Simulation summary

According to r2SCAN+rVV10, CsUTiTe₅ (#51) has a largest sphere-integrated spin magnetic moment of 2.28 μ_B. According to r2SCAN+rVV10 shifted to the HSE06 gap, NaCaPaS₄ (#74) has a direct-transition absorption onset at α = 1 × 10⁴ cm⁻¹ of 3.10 eV, a computed E_onset − Eg of 0.23 eV, a direct-transition absorption onset at α = 10 × 10⁴ cm⁻¹ of 3.41 eV, an α_direct at λ = 589 nm of 0.00 per μm and a photovoltaic efficiency limit of a 0.5 μm film from direct optical transitions of 3.4 %. According to r²SCAN, URhSi (#62) has a largest sphere-integrated spin magnetic moment of 2.23 μ_B, a mean spin-splitting energy over the uppermost 1 eV of the occupied bands of 0.030 eV, an average spin splitting in the lowest 1 eV of unoccupied states of 0.050 eV, a maximum spin polarisation of the current of 10 % and an energy of the most stable non-altermagnetic spin configuration with respect to the most stable altermagnetic one of -0.4 meV per magnetic atom. As measured, URhSi (Pnma) has an ordered moment of 0.5 μB (for U). According to r2SCAN+rVV10, C₆H₈ClN₃O₂ (#14) has a ΔEf of -0.15 eV per atom. According to r²SCAN, Nb₃Mo₅ (#44) has a shortest Mo–Mo bond length of 2.72 angstrom and a nearest-neighbour bond length d(Nb–Mo) of 2.72 angstrom. According to r²SCAN, BaGe2F6 (C2/c) has a Ge quadrupolar coupling magnitude of 92.6 MHz and a highest Ge NQR frequency of 15.4 MHz. At the r2SCAN+rVV10 level, AuNbF₁₀ (#2) shows a me* of 9.60 mₑ. At the r²SCAN level, SrPd₈Ga₄ (#139) shows a ΔEf of -0.62 eV per atom.